formula  symmetry  case  functional  result
Mg2HgZnS4  I-42m  -  r2SCAN+rVV10  compression modulus 66 GPa
Li₂CuW₂O₈  P1̄, no. 2  -  r2SCAN+U  compression modulus 93 GPa
stannite CuZn₂GaS₄  -  -  Boltzmann equation in the hybrid HSE06  relative weight of the Wigner coherence term in κ_lat at 300 K (BTE with the HSE06 hybrid functional) 1.34 %; lattice thermal conductivity anisotropy ratio κ_max/κ_min at 300 K (BTE, HSE06) 1.08; lattice contribution to the thermal conductivity at 300 K, minimized over direction (Boltzmann equation, HSE06 hybrid functional) 14.37 W m⁻¹ K⁻¹; average phonon linewidth-to-frequency ratio at 300 K from the Boltzmann transport equation with HSE06 2.61 %; average κL at 300 K (HSE06, BTE) 14.75 W m⁻¹ K⁻¹; directionally averaged HSE06 κL at 300 K with 20 nm grains 2.28 W m⁻¹ K⁻¹
ZnAlSbTe  R3m, no. 160  -  AMSET without the carriers' screening of phonons (r2SCAN's bands fitted to HSE06's, with spin-orbit coupling)  hole mobility at 600 K (AMSET) 68 cm²/Vs; AMSET-calculated p-type power factor maximized over carrier concentration at 600 K 18.3 μW/(cm K²); AMSET-predicted Seebeck coefficient α at nh = 10¹⁹ cm⁻³ and T = 600 K 339 μV/K; figure of merit zT at 600 K and optimal hole doping, using an assumed value of κl 0.66; AMSET hole mobility along the second-best axis at 600 K 80 cm²/Vs; inverse hole lifetime due to polar phonons in the impurity-free crystal at 600 K 52.1 per ps
CaPd4P2  P42/mnm  (201) surface  r2SCAN  surface energy σ 1.14 J m⁻²
Cd2SiO5  Imm2  -  Boltzmann equation in r2SCAN  ratio of coherence conductivity κc to total lattice thermal conductivity κL at 300 K (BTE with the r2SCAN functional) 18.76 %; κL,max/κL,min (r2SCAN, 300 K) 1.14; κ_lat along the lowest-conductivity axis (T = 300 K, r²SCAN) 1.28 W m⁻¹ K⁻¹; mode-averaged phonon linewidth normalized by frequency at 300 K with the r2SCAN meta-GGA 6.1 %; directionally averaged lattice thermal conductivity κL at 300 K from the r2SCAN phonon BTE 1.40 W m⁻¹ K⁻¹
FeV₂O₆  C2/m, no. 12  -  r2SCAN+U  shear elastic modulus 38 GPa; Young's modulus of elasticity 93 GPa
PdTeI  P4₂/mmc, no. 131  -  r2SCAN+rVV10, with independent particles  k (film, λ = 248 nm) 0.79; real part of the film's complex refractive index at 248 nm 1.63
ScCu₂  I4/mmm, no. 139  -  r2SCAN  density ρ 6.42 g/cm³; E_compound − E_competing phases -5 meV atom⁻¹; cohesion energy 4.18 eV/atom; total DOS at the Fermi energy 0.36 per eV per atom
Sc₃ZrO  R3m, no. 160  -  r2SCAN  atomic volume 18.9 Å³/atom
C₂F₄ (tetrafluoroethylene)  P2₁/c, no. 14  -  rev-vdW-DF2  atomic volume 12.9 Å³/atom
TiNiP₂  Pnma, no. 62  -  r2SCAN  density ρ 5.29 g/cm³; E_compound − E_competing phases 60 meV atom⁻¹; cohesion energy 4.89 eV/atom; total DOS at the Fermi energy 0.42 per eV per atom